First-principles data

LiTiAl2 [P4/mmm]
functional: r²SCAN
crystallographic density D_x: 2.92 g/cm³
energy relative to the most stable decomposition products: 55 meV atom⁻¹
atomisation energy per atom: 3.66 eV per atom
DOS at E_F: 0.48 per eV per atom

K7Mn2O6Br3 [Cm]
functional: r²SCAN
calculated energy band gap: 2.8 eV

CaTe [Cmcm]
functional: PBE
crystallographic density D_x: 3.95 g/cm³
atomisation energy per atom: 3.67 eV per atom
lab value: CaTe (B1, Fm-3m): density 4.33 g/cm³; CaTe (Fm-3m): cohesive energy 662 kJ/mol (heats of formation)

ZrRh4Al8 [I4/mmm]
functional: PBE
magnetization M: 0.0 Bohr magnetons per atom

Li4Ba5Cd2S9 [R3m]
functional: r²SCAN+rVV10
E_f: -1.8 eV per atom

LiPdF4 [I41md]
functional: r²SCAN
volume per atom: 12 Å^3/atom

MgThSnBr8 [I-4]
functional: optB86b-vdW
magnetization M: 0.0 Bohr magnetons per atom

CaRh3Si2 [Imma]
functional: r²SCAN
crystallographic density D_x: 7.07 g/cm³
atomisation energy per atom: 5.62 eV per atom
DOS at E_F: 0.34 per eV per atom

Mn3Ir3Ge2B [P-62m]
functional: r²SCAN
remark: the magnetic order is undecided
max. atomic moment: 3.34 Bohr magnetons
magnetic polarization J: 0.00 T
magnitude of the spin polarisation P at the Fermi energy: 0.0 %
magnetic energy difference ΔE = E_other − E_FM (lowest-energy other order): -3 meV per magnetic atom

rock salt SrO [Fm-3m]
functional: r²SCAN
crystallographic density D_x: 5.01 g/cm³
energy relative to the most stable decomposition products: -830 meV atom⁻¹
atomisation energy per atom: 5.29 eV per atom
lab value: density 4.99 g/cm³ (rock salt, 300 K, X-ray density), cohesive energy 240 kcal/mol

WC-type VN [P-6m2]
functional: the RPA on formation and cohesion (on r²SCAN's orbitals)
formation energy E_f at the RPA level: -1.18 eV per atom
lab value: VN (cubic, Fm-3m): formation enthalpy -217.1 kJ/mol (298 K)

CoOsBe [Imma]
functional: r²SCAN
E_f: -0.1 eV per atom

Fe2AuF3 [Fmm2]
functional: r²SCAN+U
crystallographic density D_x: 5.99 g/cm³

Sc2PdIn [Fm-3m]
functional: PBE
crystallographic density D_x: 6.30 g/cm³
energy relative to the most stable decomposition products: 77 meV atom⁻¹
atomisation energy per atom: 4.18 eV per atom
DOS at E_F: 0.76 per eV per atom

güggenite (Cu2MgO3)
functional: r²SCAN
E_f: -1.5 eV per atom

Al2HfO4Cl2 [I4/mmm]
functional: HSE06
calculated energy band gap: 3.3 eV